{"formula": "clean Ru(0001) surface", "case": "reaction Hf(OtBu)4 → C16H35HfO4* + H* (by C-H scission; Hf(OtBu)4 = tetrakis(tert-butoxo)hafnium) at a full inhibitor layer of (dimethylamino)trimethylsilane (bound by SiMe3(NMe2) → SiC5H14N* + ½ H2; 1.9 per nm²), lateral cell area: 1.57 nm²", "xc": "r²SCAN+rVV10", "remark": "not checked against measurements; the inhibitors move aside, over an unknown barrier", "reaction energy with the products still adsorbed, referenced to the separated reactants [eV]": -0.47}